DFT results

According to HSE06 hybrid DFT, the NiPd2Te6(10-10) surface (P-31m) (6.0 Å thick) has a density of states within about 0.2 eV of the Fermi energy of 0.454 states/eV per atom. At the AM05 level, the (110) surface of TaO (Pm-3m) (9.9 Å film) shows a density of states within about 0.2 eV of the Fermi energy of 0.556 states/eV per atom. According to r2SCAN+rVV10, a sheet of Ti2MnTe6 (C2/m) (1 layer) has a density of states within about 0.2 eV of the Fermi energy of 0.365 states/eV per atom, a spin polarization P close to the Fermi level of 54.11 % and a largest local spin magnetic moment μ_spin of 3.557 Bohr magnetons. According to HSEsol, the AgAu2CuSn2(010) surface (Cmme) (13.3 Å thick) has a density of states within about 0.2 eV of the Fermi energy of 0.337 states/eV per atom. According to vdW-DF2, AgCoCu (C2/m) has a density of states within about 0.2 eV of the Fermi energy of 0.790 states/eV per atom, a spin polarization P close to the Fermi level of -56.55 % and a largest local spin magnetic moment μ_spin of 1.530 Bohr magnetons. According to HSE06 hybrid DFT, the NbNi2(001) surface (Cmcm) (11.0 Å thick) has a density of states within about 0.2 eV of the Fermi energy of 0.435 states/eV per atom. At the HSE06 hybrid DFT level, the tin sesquiselenide(10-11) surface (R-3c) (8.7 Å thick) shows a density of states within about 0.2 eV of the Fermi energy of 0.366 states/eV per atom. According to DFT-LDA, the GeNi4Zn3(100) surface (I4/mmm) (7.7 Å thick) has a density of states within about 0.2 eV of the Fermi energy of 0.513 states/eV per atom.